Computed values

MoSi2 (No. 139), substrate-free layer, 1.19 nm thick, parallel to the (101) plane, 12 atomic layers, both faces Si-terminated and cut 0.99 Å above the next Mo layer, with 7.4 O atoms/nm² adsorbed in an ordered layer on the top face | RPBE on rescaled r2SCAN geometries (remark: not checked against measurements) | surface binding energy per adsorbed O atom with respect to ½ O2 (negative if favourable, not ZPE-corrected) -2.88 eV